Computed values

When an O atom (bonded to 2 In and 1 Ga at 1.95 to 2.07 Å) in reduced-density amorphous InGaZnO4 (ρ = 5.24 g cm⁻³) (sample 6, generated by quenching, no defect introduced) is calculated with LAK on r2SCAN geometries (remark: such values missed their lab check; a learned potential made the glass), the C_Q(¹⁷O) is 4.94 MHz.
We ran rev-vdW-DF2 on the band of the O-H stretch of hydrogen-bonded OH bonded to Si (the highest in wavenumber of 3 such; one mode per cell) at the reacting site before the step O-H* + SiMe3Cl → O-SiMe3* + HCl on a-SiO2 (4.1 OH/nm²) (1.5 nm² supercell) (remark: not checked against measurements; one small patch, and a learned potential made the glass) and found that its out-of-plane IR intensity per cell is 5.0 km/mol.